First-principles data

reaction of adsorbed cyclo[CCCHCH(O)CHCH] with adsorbed O to adsorbed cyclo[CCCHCCH(O)CH] and OH on Ir(100) by harmonic transition-state theory on rev-vdW-DF2 (remark: this method missed its lab check on barriers) -> log10 of the forward rate constant in s⁻¹ (200 °C, per site at unit coverages) -1.0, log10 of the forward rate constant in s⁻¹ (300 °C, per site at unit coverages) 1.4, log10 of the forward rate constant in s⁻¹ (400 °C, per site at unit coverages) 3.1, log10 of the backward rate constant in s⁻¹ (300 °C, per site at unit coverages) 8.9
MoI₄* → MoI₃* + I* on Mo(110) precovered with 23.2 B/nm², surface cell area 1.12 nm² by harmonic transition-state theory on rev-vdW-DF2 (remark: this method missed its lab check on clean surfaces' barriers; the saddle is mainly another motion than the bond's breaking; may be too fast, as any rise to the separated fragments isn't counted) -> log10 of the forward rate constant in s⁻¹ (200 °C) 11.5, log10 of the forward rate constant in s⁻¹ (300 °C) 11.6, log10 of the forward rate constant in s⁻¹ (400 °C) 11.7, log10 of the reaction probability per collision from the gas (300 °C) 0.0